Ho6CoPb2 (space group P-62m, #189) | r2SCAN (remark: 4f moments left out) | net magnetic moment: 0.32 μB/atom